DFT results

formula & space group & functional & result \\
\hline
BiBa₆I₅ & #12 & r2SCAN+rVV10 & resistivity × MFP, worst axis 26.7 ×10⁻¹⁶ Ω m² \\
WTi₅C₆ & #12 & DFT (r2SCAN) & resistivity × MFP, worst axis 13.8 ×10⁻¹⁶ Ω m² \\
FeZnSb2 & P-3m1 & DFT (r2SCAN) & resistivity × MFP, worst axis 22.9 ×10⁻¹⁶ Ω m² \\
PbYb₂ & #194 & DFT (r2SCAN) & resistivity × MFP, worst axis 64.2 ×10⁻¹⁶ Ω m² \\
Y₆PN₂S₂ & #12 & DFT (r2SCAN) & resistivity × MFP, worst axis 29.6 ×10⁻¹⁶ Ω m² \\
SnY₆As₃S₂ & #12 & DFT (r2SCAN) & resistivity × MFP, worst axis 42.8 ×10⁻¹⁶ Ω m² \\
AuCuPdTi & #119 & DFT (r2SCAN) & resistivity × MFP, worst axis 37.7 ×10⁻¹⁶ Ω m²; degree of spin polarization of the current -3 % \\
Nb₃P₂ & #62 & DFT (r2SCAN) & resistivity × MFP, worst axis 20.5 ×10⁻¹⁶ Ω m² \\
Ni₂EuSiP & #107 & DFT (r2SCAN) & resistivity × MFP, worst axis 16.4 ×10⁻¹⁶ Ω m² \\
Au₆Sc₅Y & #71 & DFT (r2SCAN) & resistivity × MFP, worst axis 12.6 ×10⁻¹⁶ Ω m² \\
Sc₄BiN₃ & #194 & DFT (r2SCAN) & resistivity × MFP, worst axis 35.7 ×10⁻¹⁶ Ω m² \\
AlZn₁₁Mg₁₇ & #8 & DFT (r2SCAN) & resistivity × MFP, worst axis 18.8 ×10⁻¹⁶ Ω m² \\